With r2SCAN+rVV10, we obtain for Bi6Pt6RuNa4 in Im-3m a ρ of 12.47 g cm⁻³, a cohesive energy per atom of 3.97 eV atom⁻¹ and a N(EF) of 0.362 per eV per atom.